DFT results

slab of Ge(111) whose top-layer atoms are each capped with one H, etch step (*Ge)SiI3 + H2O(g) → *GeH + SiI3(OH)(g) (H2O breaking the last Si-Ge back bond), computational cell spanning 1.25 nm² in the surface plane; r²SCAN+rVV10; final-state length of the newly formed Ge–H bond 1.54 Å
(100) surface of Si₀.₅Ge₀.₅ in the 2×1 reconstruction with one Cl at each end of every dimer, etch step (*Ge)(*Si)(*SiCl)GeCl + H(g) → (*Ge)(*Si)GeHCl + *SiCl• (H• breaking the Ge-Si dimer bond, from the Ge side), at a site with one Ge that starts bonded to Cl at 2.16, Si at 2.41, Si at 2.47 and Ge at 2.44 Å, whose 2.47 Å bond breaks, 1.22 nm² cell; r²SCAN+rVV10 (remark: one random arrangement of the alloy); final-state length of the newly formed Ge–H bond 1.53 Å